cubic PdAsP(100) surface (P2$_1$3)
functional: RPBE
adsorption energy of S by RPBE: -0.24 eV